{"compound": "aqueous-phase Si–N bond breaking by HF in silicon nitride modeled by the Si(NHSiH3)2(OH)-NHSiH3 cluster", "system": "3 extra explicit H2O, [etchant] = 1 M, associative pathway", "method": "ωB97M-V/SMD//B3LYP-D4", "remark": "this method missed its lab check; the change with temperature is unreliable; ωB97M-V's Si-N barriers are far below those from measured etch rates", "maximum Gibbs energy rise from the reactants or any minimum to a later transition state at 80 °C [kJ/mol]": 55.4, "log10 of the per-bond transition state theory rate in s⁻¹ at 80 °C in 1 M etchant": 4.7}
{"compound": "breaking of the Sc-O bond in a cluster model of Sc2O3, Sc(OH)2(H2O)-OSc(OH)2(H2O), on reaction with HCl in the aqueous phase", "system": "3 more waters included explicitly, 1 mol dm⁻³ etchant with its components already associated, metal first takes up the new ligand", "method": "LC-ωPBE-D3(BJ)/SMD//B3LYP-D4", "remark": "this method missed its lab check; includes the metal's uptake of water; the metal may hold too few waters; forms with a further bridge, which can be much lower, were left out", "reactant-complex free energy at 25 °C, referenced to the free reactants [kJ/mol]": -97.5, "free energy of the Sc–Cl bond-forming transition state TS1 relative to the isolated reactants at 25 °C [kJ/mol]": -85.1, "Gibbs free energy of the intermediate (bond intact, new non-water ligand on the metal) relative to the separated reactants at 25 °C [kJ/mol]": -113.9, "Gibbs free energy of TS2 (Sc–O bond cleavage) relative to the separated reactants at 25 °C [kJ/mol]": -51.1, "relative Gibbs energy of the post-reaction complex (25 °C, separated reactants as zero) [kJ/mol]": -82.3}
{"compound": "IrIn3", "space_group": "P42/mnm", "system": "r2SCAN structure", "method": "LAK", "ρλ along the a axis at constant λ [×10⁻¹⁶ Ω m²]": 57.3, "ρλ along the c axis at constant λ [×10⁻¹⁶ Ω m²]": 44.3, "resistivity times electron mean free path (same λ for all states, from the directional mean of the conductivity) [×10⁻¹⁶ Ω m²]": 52.2}
{"compound": "Al(CH3CH(CH3)O) adsorbed on Al-terminated Al3Ti(110)", "method": "rev-vdW-DF2", "remark": "this method missed its lab check", "energy of formation from Al(s), CH4(g), H2O(g) and H2(g) [eV]": 0.69}
{"compound": "polar o-ZrO2 with 12.5% of the cations replaced by Yb and 3.12% of the O sites left vacant as compensation", "system": "fully relaxed, single Zr28Yb4O62 SQS", "method": "PBEsol", "remark": "not checked against measurements; uncertain, as one strain is very soft", "B_VRH [GPa]": 199, "polycrystalline shear modulus in the Hill approximation [GPa]": 79}
{"compound": "polar tetragonal (P4mm) PbTiO3(001) slab between the (001) faces of two short-circuited platinum electrodes", "system": "17 cation planes thick, ending in PbO, fcc Pt strained to fit the film, single domain, with Ba in place of all the outermost cations at its top interface, polarized toward the top interface, planes counted from the interface that the polarization points away from", "method": "r2SCAN+rVV10", "remark": "not checked against measurements", "DOS at the Fermi level in cation layer 13 [per eV per cation]": 1.7e-05, "DOS at the Fermi level in cation layer 14 [per eV per cation]": 0.00076, "DOS at the Fermi level in cation layer 15 [per eV per cation]": 0.00033, "DOS at the Fermi level in cation layer 16 [per eV per cation]": 0.0070, "DOS at the Fermi level in cation layer 17 [per eV per cation]": 0.018}
{"compound": "HfZrO4", "space_group": "Pc", "system": "complex formed by C incorporated on the O sublattice and the H interstitial (C(O)–H(i)), polar orthorhombic phase, Hf and Zr in alternate (001) planes, charge -3, on the O site with 2 Hf at 2.13 to 2.25 Å and 2 Zr at 2.13 to 2.26 Å, atom: Hf with 1 H at 2.03 Å, 1 C at 2.10 Å and 6 O at 2.11 to 2.50 Å, 2.0 Å from the defect", "method": "r2SCAN", "ground-state q_Bader(Hf) [e]": 2.44, "shift in the QTAIM atomic charge of Hf from its value in the defect-free crystal [e]": -0.22}
{"compound": "gas-phase dissociative electron attachment e⁻ + Si(NHtBu)2 → Si(NHtBu)⁻ + NHtBu", "method": "B2GP-PLYP-D3(BJ)//ωB97X-D3(BJ)", "remark": "not checked against measurements; a ground state's spin is unsure", "thermochemical threshold at 0 K [eV]": 3.95}
{"compound": "bare (110)-oriented molybdenum surface", "system": "C atom (bonded to 2 H, O and C) of intact adsorbed BuOH, surface concentration Γ = 0.89 nm⁻²", "method": "PBEsol ΔSCF on r2SCAN+rVV10 geometries", "remark": "its lab check passed, but had no case like this", "C 1s XPS peak position on a Fermi-referenced binding-energy scale calibrated with one measured line [eV]": 286.66}
{"compound": "CCHCHCHC(ads) → CHCHCHC(ads) + C(ads) on mixed-terminated (Al/Sc) Al3Sc(111)", "method": "optB88-vdW//rev-vdW-DF2", "remark": "not checked against measurements; an adsorbed atom has sunk below the surface", "reaction energy relative to isolated adsorbed species, without coadsorbate interactions [eV]": -0.42}
{"compound": "surface reaction CHC_ads → CH_ads + C_ads on Si-terminated WSi2(112) in the tetragonal phase", "method": "optB88-vdW//rev-vdW-DF2", "remark": "the same calculation in rev-vdW-DF2 missed its lab check; a much lower path may exist", "E_a from the adsorbed reactant [eV]": 1.97}
{"compound": "Si(100)-(2×1), with one H on each dimer atom, after replacing 5.1 H per nm² by F", "system": "1.18 nm² cell", "method": "r2SCAN+rVV10", "back-bond scission count per cell": 0.0}
{"compound": "Al0.67Sc0.33N in the flat-layer P6_3/mmc-type hexagonal structure (planarity imposed), 2.08% of cation sites occupied by B", "system": "fully relaxed, single Al31Sc16BN48 SQS", "method": "HSE06 on r2SCAN+rVV10 geometries", "remark": "not checked against measurements", "E_VBM − E_VBM(wurtzite), aligned at the anions [eV]": 1.08, "LUMO level relative to the wurtzite phase's LUMO, aligned at the anions [eV]": -0.35}
{"compound": "clean TaC(100) surface with an adsorbed Pt_2 cluster", "system": "unreacted with the surface", "method": "PBEsol", "remark": "the same calculation in r2SCAN+rVV10 missed its lab check", "energy of the heaped or upright form less the flat-lying form [eV]": 1.96}
{"compound": "W (110), bare", "system": "reaction Hf(NMe2)4 → Hf(NMe2)3* + NMe2* (Hf(NMe2)4 = tetrakis(dimethylamido)hafnium) at a full inhibitor layer of isopropanol (bound by iPrOH → C3H7O* + ½ H2; 4.0 per nm²), less one molecule per cell,, 1.48 nm² supercell, gas pressure 10 Pa", "method": "transition-state theory on rev-vdW-DF2//r2SCAN+rVV10", "remark": "not checked against measurements; a product has no bond to the surface, and might desorb; includes a rearrangement of the surface; the inhibitors move aside, over an unknown barrier; with estimated vibrations", "base-10 logarithm of the per-site net rate in s⁻¹ at 150 °C, assuming no competing reactions": -21.6, "base-10 logarithm of the per-site net rate in s⁻¹ at 250 °C, assuming no competing reactions": -18.8, "base-10 logarithm of the per-site net rate in s⁻¹ at 350 °C, assuming no competing reactions": -16.9}
{"compound": "underdense amorphous InGaZnO4 of density 5.53 g/cm³", "system": "O vacancy holding one H (charge 0; as H on metal; the missing O was bonded to 1 In and 2 Zn; nearest metals Zn at 1.3 Å, Zn at 2.1 Å, In at 2.1 Å, Ga at 3.1 Å and Zn at 3.7 Å)", "method": "HSE06", "remark": "not checked against measurements; a learned potential made the glass; it may ionize in a larger cell", "energy relative to the average of the two neighboring charge states (positive if this form is never stable) [eV]": 0.99}
{"compound": "the gas-phase dissociative ionization e⁻ + HOCl → ClO + H⁺ + 2 e⁻", "method": "r2SCAN-D4//ωB97X-D3(BJ)", "remark": "not checked against measurements", "thermochemical threshold at 0 K [eV]": 17.37}
{"compound": "Co substituting for Ni at the Σ3 (112)[1-10] symmetric tilt grain boundary in CsCl-type NiAl", "system": "segregant areal density 4.98 nm^-2", "method": "PBEsol", "remark": "the solute's site lies off the boundary plane; the functionals differ on the solute's moment", "magnetic moment of the Co solute [Bohr magnetons]": 0.00}
{"compound": "the reaction HfCl3* → HfCl2* + Cl* on Si-terminated HfSi(210) (axes b < c < a)", "method": "r2SCAN+rVV10//rev-vdW-DF2", "remark": "the same calculation in rev-vdW-DF2 missed its lab check", "E_a from the adsorbed reactant [eV]": 0.95}
{"compound": "bare Cu(111) versus amorphous Si2N2O with 1.7 NH2, 3.4 OH and 3.4 NH per nm²", "system": "initial uptake of HfCl4 with no inhibitor, precursor pressure of 10 Pa", "method": "transition-state theory on r2SCAN+rVV10 (no better than guessing on published processes)", "remark": "this method missed its lab check on sticking probabilities; first steps on ideal surfaces, not a film's selectivity; one patch of a glass that a learned potential made; the limits are for a further step that takes 1 s or no time; the slab has a lower form; this approach missed its lab check on selectivity; uptake on Si2N2O may be too high", "minimum log10 ratio of the uptake rate on Cu(111) to that on Si2N2O at 150 °C": -3.0, "minimum log10 ratio of the uptake rate on Cu(111) to that on Si2N2O at 250 °C": -5.5, "minimum log10 ratio of the uptake rate on Cu(111) to that on Si2N2O at 350 °C": -7.1, "upper limit of the common logarithm of the uptake rate on Cu(111) divided by that on Si2N2O, 150 °C": 0.0, "upper limit of the common logarithm of the uptake rate on Cu(111) divided by that on Si2N2O, 250 °C": 0.0, "upper limit of the common logarithm of the uptake rate on Cu(111) divided by that on Si2N2O, 350 °C": 0.1}
{"compound": "gas-phase dissociative ionization e⁻ + Ni(CO)3(NMe3) → Ni(CO)2(NMe3) + CO⁺ + 2 e⁻", "method": "ωB97M-V//ωB97X-D3(BJ)", "remark": "not checked against measurements", "thermochemical threshold at 0 K [eV]": 15.20}
{"compound": "gaseous AlCl(NH2)", "system": "name: amidochloroaluminium", "method": "r2SCAN-D4//ωB97X-D3(BJ)", "remark": "not checked against measurements", "IP_vert [eV]": 8.43, "AIE [eV]": 7.43, "vertical EA [eV]": 1.07, "adiabatic electron affinity (AEA) [eV]": 1.49, "first VDE of the corresponding monoanion [eV]": 1.93}
{"compound": "bare Co(0001)", "system": "Mo atom (in ClMoO2; bonded to 2 O and Cl, and to 2 Co of the surface) of reacted MoO2Cl2 (split into ClMoO2 (on Co) and Cl (on Co)), coverage 1.19 per nm²", "method": "r2SCAN ΔSCF on r2SCAN+rVV10 geometries", "remark": "its lab check passed, but had no case like this; its calibration, in a metal, may not carry over; other products may be lower; less sure for a transition metal in a compound", "Mo 3d5/2 XPS peak position on a Fermi-referenced binding-energy scale calibrated with one measured line [eV]": 229.16}
{"compound": "Al_3 cluster on low-cristobalite SiO2(101) with 4.9 single silanol groups per square nanometre", "system": "most stable cluster geometry obtained, surface reaction not included", "method": "r2SCAN+rVV10", "remark": "this method missed its lab check; rests on an intact structure that is metastable against reacting with the surface", "binding energy per atom relative to isolated adatoms (positive = bound) [eV]": 1.04, "adatom detachment energy (one atom, final state an isolated adatom) [eV]": 2.00, "E_f/atom, referenced to the bulk metal [eV]": 1.98, "average energy per atom needed to remove all atoms of the cluster from the surface to vacuum as free atoms [eV]": 1.76}